Calculated properties

ZrTi2AuC [P4/mmm] | r²SCAN | unscreened plasma energy of the conduction electrons: 2.75 eV | smallest principal Drude plasma energy ħω_p: 2.66 eV | lowest plasmon energy ħω_pl: 14.36 eV | solar absorptivity of the opaque material: 50 % | luminous transmittance T_lum for a 10 nm thin film: 21 % | spectral extent of optical hyperbolicity: 0.00 eV